Relaxed structures from a DFT study of these cases, among others:
- the reaction 1/2 H2(g) → H(surface) on initially bare Mo(110), after adsorbing 1.2 H per nm²
- the reaction H(g) → H(surface) on initially bare Mo(110), after adsorbing 1.2 H per nm²
- the removal of one surface atom as Mo(g) on initially bare Mo(110), after adsorbing 1.2 H per nm²
- the removal of one surface atom as Mo(g) on bare Mo(110)
- the reaction 1/2 H2(g) → H(surface) on initially bare Mo(110), after adsorbing 3.6 H per nm²
- the reaction H(g) → H(surface) on initially bare Mo(110), after adsorbing 3.6 H per nm²
- the removal of one surface atom as Mo(g) on initially bare Mo(110), after adsorbing 3.6 H per nm²
- the reaction 1/2 H2(g) → H(surface) on initially bare Mo(110), after adsorbing 4.8 H per nm²

They can include metastable forms and reference structures, such as a clean host or a free molecule. Learned potentials proposed many of the starting structures, and made any amorphous part.

The surface at one coverage (HMo60), relaxed in r2SCAN+rVV10 with the first 24 atoms held:
61
Lattice="10.4275 0 0 -3.7918 8.0437 0 0 0 28" pbc="T T F"
Mo 1.422 0.67 2
Mo 6.636 0.67 2
Mo -0.948 2.011 2
Mo 4.266 2.011 2
Mo 1.896 3.352 2
Mo 7.11 3.352 2
Mo -0.474 4.692 2
Mo 4.74 4.692 2
Mo -2.844 6.033 2
Mo 2.37 6.033 2
Mo 0 7.373 2
Mo 5.214 7.373 2
Mo 0 0 4.223
Mo 5.214 0 4.223
Mo 2.844 1.341 4.223
Mo 8.058 1.341 4.223
Mo 0.474 2.681 4.223
Mo 5.688 2.681 4.223
Mo -1.896 4.022 4.223
Mo 3.318 4.022 4.223
Mo 0.948 5.363 4.223
Mo 6.162 5.363 4.223
Mo -1.422 6.703 4.223
Mo 3.792 6.703 4.223
Mo 1.421 0.67 6.449
Mo -0.948 2.011 6.449
Mo 4.266 2.011 6.448
Mo 1.896 3.352 6.447
Mo 7.11 3.351 6.447
Mo -0.473 4.693 6.449
Mo 4.74 4.693 6.448
Mo -2.844 6.033 6.447
Mo 0 7.374 6.449
Mo 6.637 0.668 6.452
Mo 2.369 6.033 6.451
Mo 5.214 7.374 6.451
Mo 5.214 0.003 8.693
Mo 2.843 1.343 8.682
Mo 8.056 1.343 8.692
Mo 0.473 2.682 8.683
Mo 5.686 2.686 8.674
Mo -1.897 4.024 8.681
Mo 3.316 4.018 8.685
Mo 0.946 5.355 8.682
Mo 6.166 5.361 8.684
Mo -1.421 6.704 8.682
Mo 3.793 6.7 8.694
Mo -3.784 8.04 8.682
Mo 1.405 0.661 10.801
Mo 6.626 0.693 10.823
Mo -0.952 2.021 10.796
Mo 4.266 2.005 10.817
Mo 7.115 3.349 10.817
Mo 1.898 3.355 10.812
Mo -0.456 4.7 10.801
Mo 4.758 4.651 10.805
Mo 2.385 6.018 10.831
Mo 7.579 6.035 10.812
Mo 5.216 7.349 10.832
Mo -0.003 7.383 10.797
H 3.51 7.305 11.928

The surface at one coverage (H3Mo60), relaxed in r2SCAN+rVV10 with the first 24 atoms held:
63
Lattice="10.4275 0 0 -3.7918 8.0437 0 0 0 28" pbc="T T F"
Mo 1.422 0.67 2
Mo 6.636 0.67 2
Mo -0.948 2.011 2
Mo 4.266 2.011 2
Mo 1.896 3.352 2
Mo 7.11 3.352 2
Mo -0.474 4.692 2
Mo 4.74 4.692 2
Mo -2.844 6.033 2
Mo 2.37 6.033 2
Mo 0 7.373 2
Mo 5.214 7.373 2
Mo 0 0 4.223
Mo 5.214 0 4.223
Mo 2.844 1.341 4.223
Mo 8.058 1.341 4.223
Mo 0.474 2.681 4.223
Mo 5.688 2.681 4.223
Mo -1.896 4.022 4.223
Mo 3.318 4.022 4.223
Mo 0.948 5.363 4.223
Mo 6.162 5.363 4.223
Mo -1.422 6.703 4.223
Mo 3.792 6.703 4.223
Mo 1.422 0.67 6.447
Mo 6.637 0.671 6.449
Mo -0.949 2.011 6.448
Mo 4.266 2.011 6.447
Mo 1.897 3.352 6.449
Mo 7.11 3.352 6.447
Mo -0.474 4.693 6.447
Mo 4.739 4.692 6.448
Mo -2.842 6.033 6.448
Mo 2.37 6.033 6.447
Mo -0.001 7.373 6.448
Mo 5.214 7.374 6.447
Mo 5.215 0 8.683
Mo 2.846 1.34 8.688
Mo 8.062 1.333 8.667
Mo 0.475 2.681 8.683
Mo 5.687 2.678 8.688
Mo -1.893 4.022 8.688
Mo 3.322 4.014 8.667
Mo 0.947 5.359 8.688
Mo 6.163 5.362 8.683
Mo -1.417 6.695 8.667
Mo 3.795 6.703 8.689
Mo 6.634 8.041 8.688
Mo 1.431 0.648 10.79
Mo 6.655 0.654 10.837
Mo 4.254 2.032 10.824
Mo 9.477 1.986 10.835
Mo 1.915 3.335 10.836
Mo 7.119 3.33 10.79
Mo -0.486 4.713 10.824
Mo 4.738 4.667 10.835
Mo -2.824 6.016 10.836
Mo 2.379 6.011 10.79
Mo -0.002 7.348 10.835
Mo 5.202 7.394 10.824
H 4.947 0.563 11.898
H 0.207 3.244 11.898
H 5.895 5.926 11.898

The surface at one coverage (H4Mo60), relaxed in r2SCAN+rVV10 with the first 24 atoms held:
64
Lattice="10.4275 0 0 -3.7918 8.0437 0 0 0 28" pbc="T T F"
Mo 1.422 0.67 2
Mo 6.636 0.67 2
Mo -0.948 2.011 2
Mo 4.266 2.011 2
Mo 1.896 3.352 2
Mo 7.11 3.352 2
Mo -0.474 4.692 2
Mo 4.74 4.692 2
Mo -2.844 6.033 2
Mo 2.37 6.033 2
Mo 0 7.373 2
Mo 5.214 7.373 2
Mo 0 0 4.223
Mo 5.214 0 4.223
Mo 2.844 1.341 4.223
Mo 8.058 1.341 4.223
Mo 0.474 2.681 4.223
Mo 5.688 2.681 4.223
Mo -1.896 4.022 4.223
Mo 3.318 4.022 4.223
Mo 0.948 5.363 4.223
Mo 6.162 5.363 4.223
Mo -1.422 6.703 4.223
Mo 3.792 6.703 4.223
Mo 1.422 0.671 6.449
Mo 6.635 0.669 6.447
Mo -0.949 2.011 6.445
Mo 4.266 2.012 6.449
Mo 1.896 3.352 6.446
Mo 7.109 3.352 6.447
Mo 4.74 4.693 6.445
Mo -2.842 6.033 6.447
Mo 5.215 7.374 6.447
Mo -0.473 4.693 6.451
Mo 2.369 6.033 6.451
Mo 0.001 7.373 6.45
Mo 5.215 0.002 8.693
Mo 2.842 1.345 8.678
Mo 8.054 1.335 8.686
Mo 0.473 2.679 8.688
Mo 5.691 2.675 8.665
Mo 3.321 4.021 8.688
Mo 8.529 4.013 8.679
Mo 0.953 5.353 8.675
Mo 6.168 5.362 8.686
Mo -1.424 6.703 8.693
Mo 3.801 6.7 8.679
Mo -3.789 8.038 8.666
Mo 1.426 0.64 10.846
Mo 6.62 0.701 10.816
Mo -0.934 1.992 10.794
Mo 4.288 1.989 10.847
Mo 1.904 3.335 10.826
Mo 7.126 3.333 10.827
Mo 4.746 4.669 10.793
Mo -2.858 6.064 10.816
Mo 5.219 7.35 10.828
Mo -0.001 7.376 10.81
Mo -0.438 4.666 10.864
Mo 2.368 5.988 10.863
H 2.582 1.897 11.926
H -2.15 4.592 11.892
H 3.515 7.262 11.892
H 0.667 5.96 11.952

The surface at one coverage (H6Mo60), relaxed in r2SCAN+rVV10 with the first 24 atoms held:
66
Lattice="10.4275 0 0 -3.7918 8.0437 0 0 0 28" pbc="T T F"
Mo 1.422 0.67 2
Mo 6.636 0.67 2
Mo -0.948 2.011 2
Mo 4.266 2.011 2
Mo 1.896 3.352 2
Mo 7.11 3.352 2
Mo -0.474 4.692 2
Mo 4.74 4.692 2
Mo -2.844 6.033 2
Mo 2.37 6.033 2
Mo 0 7.373 2
Mo 5.214 7.373 2
Mo 0 0 4.223
Mo 5.214 0 4.223
Mo 2.844 1.341 4.223
Mo 8.058 1.341 4.223
Mo 0.474 2.681 4.223
Mo 5.688 2.681 4.223
Mo -1.896 4.022 4.223
Mo 3.318 4.022 4.223
Mo 0.948 5.363 4.223
Mo 6.162 5.363 4.223
Mo -1.422 6.703 4.223
Mo 3.792 6.703 4.223
Mo 1.422 0.67 6.443
Mo -0.948 2.011 6.45
Mo 4.266 2.011 6.445
Mo 7.11 3.352 6.443
Mo -0.474 4.692 6.445
Mo 4.74 4.692 6.45
Mo 2.37 6.033 6.443
Mo 0 7.373 6.45
Mo 5.214 7.373 6.445
Mo 6.636 0.67 6.45
Mo 1.896 3.352 6.45
Mo -2.844 6.033 6.45
Mo 0.006 0.003 8.688
Mo 2.838 1.337 8.688
Mo 8.054 1.349 8.666
Mo 0.478 2.673 8.666
Mo 5.694 2.684 8.688
Mo 3.314 4.03 8.666
Mo 8.526 4.019 8.688
Mo 0.954 5.365 8.688
Mo 6.166 5.354 8.666
Mo -1.426 6.711 8.666
Mo 3.786 6.7 8.688
Mo 1.426 8.036 8.666
Mo 1.422 0.671 10.849
Mo 4.266 2.011 10.775
Mo 7.109 3.352 10.849
Mo -0.474 4.692 10.775
Mo 2.369 6.033 10.849
Mo 5.214 7.373 10.775
Mo 6.635 0.671 10.865
Mo -0.948 2.011 10.866
Mo 1.896 3.352 10.865
Mo 4.74 4.692 10.866
Mo -2.844 6.033 10.865
Mo 0 7.373 10.866
H 7.787 1.913 11.961
H 0.744 2.108 11.962
H 3.047 4.595 11.962
H 6.431 4.789 11.962
H -1.692 7.276 11.962
H 1.692 7.47 11.962

The surface at one coverage (H6Mo60), relaxed in r2SCAN+rVV10 with the first 24 atoms held:
66
Lattice="10.4275 0 0 -3.7918 8.0437 0 0 0 28" pbc="T T F"
Mo 1.422 0.67 2
Mo 6.636 0.67 2
Mo -0.948 2.011 2
Mo 4.266 2.011 2
Mo 1.896 3.352 2
Mo 7.11 3.352 2
Mo -0.474 4.692 2
Mo 4.74 4.692 2
Mo -2.844 6.033 2
Mo 2.37 6.033 2
Mo 0 7.373 2
Mo 5.214 7.373 2
Mo 0 0 4.223
Mo 5.214 0 4.223
Mo 2.844 1.341 4.223
Mo 8.058 1.341 4.223
Mo 0.474 2.681 4.223
Mo 5.688 2.681 4.223
Mo -1.896 4.022 4.223
Mo 3.318 4.022 4.223
Mo 0.948 5.363 4.223
Mo 6.162 5.363 4.223
Mo -1.422 6.703 4.223
Mo 3.792 6.703 4.223
Mo 1.423 0.67 6.446
Mo 6.636 0.671 6.449
Mo -0.948 2.011 6.449
Mo 4.266 2.01 6.446
Mo 1.896 3.352 6.449
Mo 7.11 3.351 6.446
Mo -0.473 4.691 6.446
Mo 4.74 4.693 6.449
Mo -2.844 6.033 6.449
Mo 2.371 6.032 6.446
Mo 0 7.374 6.449
Mo 5.214 7.373 6.446
Mo 2.845 1.338 8.69
Mo 8.062 1.332 8.669
Mo 0.479 2.672 8.669
Mo 5.689 2.679 8.69
Mo -1.895 4.019 8.69
Mo 3.322 4.013 8.669
Mo 0.949 5.36 8.69
Mo 6.166 5.354 8.669
Mo -1.417 6.694 8.669
Mo 3.793 6.7 8.69
Mo -3.791 8.041 8.69
Mo 1.426 8.035 8.669
Mo 1.423 0.67 10.811
Mo 4.267 2.01 10.811
Mo 7.111 3.351 10.811
Mo -0.473 4.691 10.811
Mo 2.371 6.032 10.811
Mo 5.215 7.373 10.811
Mo 6.655 0.628 10.863
Mo -0.929 1.969 10.863
Mo 1.915 3.31 10.863
Mo 4.759 4.65 10.863
Mo -2.825 5.991 10.863
Mo 0.019 7.332 10.863
H 4.948 0.564 11.923
H 7.792 1.904 11.923
H 0.208 3.245 11.923
H 3.052 4.585 11.923
H 5.896 5.926 11.923
H -1.688 7.267 11.923

The surface at one coverage (H9Mo60), relaxed in r2SCAN+rVV10 with the first 24 atoms held:
69
Lattice="10.4275 0 0 -3.7918 8.0437 0 0 0 28" pbc="T T F"
Mo 1.422 0.67 2
Mo 6.636 0.67 2
Mo -0.948 2.011 2
Mo 4.266 2.011 2
Mo 1.896 3.352 2
Mo 7.11 3.352 2
Mo -0.474 4.692 2
Mo 4.74 4.692 2
Mo -2.844 6.033 2
Mo 2.37 6.033 2
Mo 0 7.373 2
Mo 5.214 7.373 2
Mo 0 0 4.223
Mo 5.214 0 4.223
Mo 2.844 1.341 4.223
Mo 8.058 1.341 4.223
Mo 0.474 2.681 4.223
Mo 5.688 2.681 4.223
Mo -1.896 4.022 4.223
Mo 3.318 4.022 4.223
Mo 0.948 5.363 4.223
Mo 6.162 5.363 4.223
Mo -1.422 6.703 4.223
Mo 3.792 6.703 4.223
Mo 1.423 0.67 6.448
Mo -0.947 2.011 6.446
Mo 4.266 2.01 6.448
Mo 7.111 3.351 6.448
Mo -0.474 4.691 6.448
Mo 4.74 4.692 6.446
Mo 2.371 6.033 6.448
Mo 0.001 7.373 6.446
Mo 5.213 7.373 6.448
Mo 6.635 0.672 6.451
Mo 1.896 3.353 6.451
Mo -2.844 6.034 6.451
Mo -0.001 0.002 8.688
Mo 2.851 1.325 8.678
Mo 8.065 1.332 8.675
Mo 0.477 2.669 8.675
Mo 5.687 2.683 8.688
Mo -1.889 4.007 8.678
Mo 3.325 4.013 8.675
Mo 0.947 5.364 8.688
Mo 6.165 5.351 8.675
Mo -1.415 6.694 8.675
Mo 3.799 6.688 8.678
Mo 1.425 8.032 8.675
Mo 1.451 0.649 10.841
Mo 6.67 0.598 10.834
Mo 4.265 1.977 10.841
Mo 1.93 3.28 10.834
Mo 7.138 3.33 10.841
Mo -0.475 4.658 10.841
Mo -2.81 5.961 10.834
Mo 2.398 6.012 10.841
Mo 5.213 7.339 10.841
Mo -0.935 1.984 10.889
Mo 4.753 4.665 10.889
Mo 0.013 7.346 10.889
H -0.249 0.531 11.915
H 4.945 0.543 11.934
H 7.81 1.893 11.935
H 0.205 3.224 11.934
H 5.438 3.212 11.916
H 3.071 4.575 11.935
H 0.699 5.894 11.915
H 5.893 5.905 11.934
H -1.669 7.256 11.935

The surface at one coverage (H12Mo60), relaxed in r2SCAN+rVV10 with the first 24 atoms held:
72
Lattice="10.4275 0 0 -3.7918 8.0437 0 0 0 28" pbc="T T F"
Mo 1.422 0.67 2
Mo 6.636 0.67 2
Mo -0.948 2.011 2
Mo 4.266 2.011 2
Mo 1.896 3.352 2
Mo 7.11 3.352 2
Mo -0.474 4.692 2
Mo 4.74 4.692 2
Mo -2.844 6.033 2
Mo 2.37 6.033 2
Mo 0 7.373 2
Mo 5.214 7.373 2
Mo 0 0 4.223
Mo 5.214 0 4.223
Mo 2.844 1.341 4.223
Mo 8.058 1.341 4.223
Mo 0.474 2.681 4.223
Mo 5.688 2.681 4.223
Mo -1.896 4.022 4.223
Mo 3.318 4.022 4.223
Mo 0.948 5.363 4.223
Mo 6.162 5.363 4.223
Mo -1.422 6.703 4.223
Mo 3.792 6.703 4.223
Mo 1.422 0.671 6.449
Mo 6.635 0.671 6.449
Mo -0.948 2.012 6.449
Mo 4.265 2.012 6.449
Mo 1.896 3.352 6.449
Mo 7.109 3.352 6.449
Mo -0.474 4.693 6.449
Mo 4.739 4.693 6.449
Mo -2.844 6.033 6.449
Mo 2.369 6.034 6.449
Mo 0 7.374 6.449
Mo 5.213 7.374 6.449
Mo -0.005 0.012 8.677
Mo 5.208 0.012 8.677
Mo 2.838 1.353 8.677
Mo 8.052 1.353 8.677
Mo 0.469 2.693 8.677
Mo 5.682 2.693 8.677
Mo -1.901 4.034 8.677
Mo 3.312 4.034 8.677
Mo 0.942 5.375 8.677
Mo 6.156 5.375 8.677
Mo -1.427 6.715 8.677
Mo 3.786 6.715 8.677
Mo 1.397 0.725 10.86
Mo 6.61 0.724 10.86
Mo -0.973 2.065 10.86
Mo 4.241 2.065 10.86
Mo 1.87 3.406 10.86
Mo 7.084 3.406 10.86
Mo -0.499 4.746 10.86
Mo 4.714 4.746 10.86
Mo -2.869 6.087 10.86
Mo 2.345 6.087 10.86
Mo -0.025 7.427 10.86
Mo 5.189 7.428 10.86
H 3.096 0.805 11.935
H 8.31 0.805 11.935
H 0.726 2.146 11.935
H 5.94 2.146 11.935
H -1.644 3.486 11.935
H 3.57 3.486 11.935
H 1.2 4.827 11.935
H 6.414 4.827 11.935
H -1.17 6.168 11.935
H 4.044 6.168 11.935
H -3.54 7.508 11.935
H 1.674 7.508 11.935

The surface at one coverage (H18Mo60), relaxed in r2SCAN+rVV10 with the first 24 atoms held:
78
Lattice="10.4275 0 0 -3.7918 8.0437 0 0 0 28" pbc="T T F"
Mo 1.422 0.67 2
Mo 6.636 0.67 2
Mo -0.948 2.011 2
Mo 4.266 2.011 2
Mo 1.896 3.352 2
Mo 7.11 3.352 2
Mo -0.474 4.692 2
Mo 4.74 4.692 2
Mo -2.844 6.033 2
Mo 2.37 6.033 2
Mo 0 7.373 2
Mo 5.214 7.373 2
Mo 0 0 4.223
Mo 5.214 0 4.223
Mo 2.844 1.341 4.223
Mo 8.058 1.341 4.223
Mo 0.474 2.681 4.223
Mo 5.688 2.681 4.223
Mo -1.896 4.022 4.223
Mo 3.318 4.022 4.223
Mo 0.948 5.363 4.223
Mo 6.162 5.363 4.223
Mo -1.422 6.703 4.223
Mo 3.792 6.703 4.223
Mo 6.636 0.67 6.434
Mo 1.896 3.352 6.434
Mo -2.844 6.033 6.433
Mo 1.422 0.67 6.454
Mo -0.948 2.011 6.457
Mo 4.266 2.011 6.453
Mo 7.11 3.352 6.454
Mo -0.474 4.692 6.453
Mo 4.74 4.692 6.457
Mo 2.37 6.033 6.454
Mo 0 7.374 6.457
Mo 5.214 7.373 6.453
Mo 5.211 -0.001 8.689
Mo 8.06 1.341 8.689
Mo 2.827 1.376 8.673
Mo 5.704 2.646 8.673
Mo 0.471 2.681 8.689
Mo 3.32 4.023 8.689
Mo -1.912 4.058 8.673
Mo 0.964 5.327 8.673
Mo 6.159 5.362 8.689
Mo -1.419 6.704 8.689
Mo 3.775 6.739 8.673
Mo -3.775 8.008 8.673
Mo -0.947 2.011 10.732
Mo 4.74 4.693 10.732
Mo 0.001 7.374 10.732
Mo 1.421 0.67 10.909
Mo 4.265 2.011 10.909
Mo 7.109 3.351 10.909
Mo -0.475 4.692 10.908
Mo 2.369 6.032 10.909
Mo 5.213 7.373 10.909
Mo 6.637 0.671 11.042
Mo 1.897 3.352 11.042
Mo -2.843 6.033 11.042
H -0.274 0.582 11.8
H 3.117 0.758 11.8
H 5.414 3.263 11.8
H 8.805 3.439 11.8
H 0.674 5.944 11.8
H 4.065 6.121 11.8
H 8.068 0.236 12.214
H 5.202 1.104 12.212
H 1.311 1.97 12.211
H 7.218 2.052 12.212
H 3.328 2.917 12.214
H 0.462 3.785 12.212
H 2.478 4.733 12.212
H 6.999 4.652 12.211
H -1.412 5.598 12.214
H 6.15 6.466 12.212
H 2.259 7.333 12.211
H -2.262 7.414 12.212

The surface at one coverage (H24Mo60), relaxed in r2SCAN+rVV10 with the first 24 atoms held:
84
Lattice="10.4275 0 0 -3.7918 8.0437 0 0 0 28" pbc="T T F"
Mo 1.422 0.67 2
Mo 6.636 0.67 2
Mo -0.948 2.011 2
Mo 4.266 2.011 2
Mo 1.896 3.352 2
Mo 7.11 3.352 2
Mo -0.474 4.692 2
Mo 4.74 4.692 2
Mo -2.844 6.033 2
Mo 2.37 6.033 2
Mo 0 7.373 2
Mo 5.214 7.373 2
Mo 0 0 4.223
Mo 5.214 0 4.223
Mo 2.844 1.341 4.223
Mo 8.058 1.341 4.223
Mo 0.474 2.681 4.223
Mo 5.688 2.681 4.223
Mo -1.896 4.022 4.223
Mo 3.318 4.022 4.223
Mo 0.948 5.363 4.223
Mo 6.162 5.363 4.223
Mo -1.422 6.703 4.223
Mo 3.792 6.703 4.223
Mo 1.416 0.675 6.437
Mo 4.259 2.017 6.448
Mo 9.473 2.012 6.431
Mo 1.897 3.346 6.441
Mo -0.479 4.691 6.432
Mo 4.749 4.694 6.442
Mo 2.375 6.028 6.431
Mo -0.004 7.377 6.444
Mo 6.62 0.659 6.466
Mo 7.109 3.35 6.459
Mo -2.828 6.04 6.468
Mo 5.219 7.384 6.454
Mo 0.95 5.362 8.614
Mo 10.422 0.003 8.698
Mo 2.827 1.327 8.663
Mo 8.07 1.359 8.687
Mo 0.468 2.68 8.663
Mo 5.642 2.662 8.665
Mo 3.315 4.031 8.684
Mo 8.52 4.004 8.688
Mo 6.167 5.386 8.682
Mo -1.439 6.71 8.654
Mo 3.809 6.687 8.672
Mo 1.44 8.041 8.659
H 5.907 4.004 9.94
H 0.71 6.538 10.039
H 3.202 0.446 10.31
H 5.007 0.263 10.588
H -1.251 6.515 10.587
Mo 1.856 3.309 10.737
Mo 6.774 0.76 10.769
Mo -0.416 4.816 10.879
Mo 2.365 6.068 10.947
Mo 5.189 7.356 10.878
Mo 1.42 0.65 11.047
Mo -0.912 2.042 10.954
Mo 4.265 1.959 11.038
Mo 7.333 3.396 11.004
Mo 4.487 4.615 11
Mo 7.446 5.96 10.964
H 0.173 3.312 11.786
H 1.267 4.85 11.777
H 3.486 7.291 11.824
H 8.409 0.787 11.888
H 2.545 1.974 11.889
H 6.041 2.154 11.867
H 5.693 5.82 11.91
H 6.831 7.476 11.914
H 0.249 1.403 12.262
H 8.491 2.824 12.312
H 4.327 3.301 12.326
H 7.411 4.683 12.34
H 3.343 5.256 12.304
Mo -0.41 7.164 12.269
H 1.451 6.882 12.37
H 4.284 0.815 12.509
H 1.972 0.162 12.741
H -0.578 5.415 12.656
H -1.296 6.716 13.59
H 0.151 7.295 13.852

A gas (H2Mo, net moment 4 μB), relaxed in r2SCAN+rVV10:
3
H2Mo
Mo -0.011 0.63 0.221
H 1.388 -0.289 -0.114
H -1.377 -0.341 -0.106
